Formula & Symmetry & System & Theory & Result \\
\hline
MoV & Fd$\bar{3}$m & (110) facet, film 12.9 angstroms in thickness & v2-sregTM & density of states N(E) averaged over approximately E$_{F}$ ± 0.2 eV 0.990 states/eV per atom \\
BaPd6Si4 & P-6m2 & As substituting for Si (8-fold site), 1 in 12 & PET-OMat-S (machine-learned potential) & substitutional energy 0.30 eV \\
CaPbTe$_{2}$ & P4/mmm & - & HSE06 & average volume per atom 33.7 Å³ per atom \\
MgPt$_{7}$ & Fm$\bar{3}$m & copper atom occupying a platinum lattice site (CuPt) (next to 12 Pt), 1-in-28 replacement & HSE06 & density of states N(E) averaged over approximately E$_{F}$ ± 0.4 eV 0.765 states/eV per atom \\
Ir3Ni & P-6m2 & (11-20) surface, 4.0 Å film & BLYP & vacuum work function 4.03 eV \\
CSnTi$_{2}$ & C2/m & - & WC & theoretical E$_{g}$ 0.00 eV \\
Ga$_{2}$Rh$_{2}$Sr & P4/nmm & (100) facet, film 6.5 angstroms in thickness & HSE06 & theoretical E$_{g}$ 0.00 eV \\
ordered Cd$_{0.8}$Hg$_{0.2}$Se$_{0.2}$Te$_{0.8}$ & Cm & - & HLE16 & average electron effective mass 0.12 m₀ \\
Ru$_{4}$Ti$_{5}$Zn & P4/mmm & (110) facet, film 8.6 angstroms in thickness & r2SCAN & density of states N(E) averaged over approximately E$_{F}$ ± 0.2 eV 0.741 states/eV per atom \\
Li2BaSiTe4 & I-42m & - & r2SCAN+SOC & theoretical E$_{g}$ 1.04 eV \\
MgCd6ZnSe8 & I-4m2 & neutral H interstitial, 32-atom cell & HSE06 & theoretical maximum gap around the Fermi energy 1.508 eV; theoretical HOMO-LUMO energy gap ΔE$_{HL}$ 0.000 eV \\
Cs$_{2}$I$_{6}$Po & Fm$\bar{3}$m & hafnium atom occupying a polonium lattice site (HfPo), 1-in-4 replacement & PET-MAD-S 1.6 (machine-learned potential) & substitutional energy -3.99 eV \\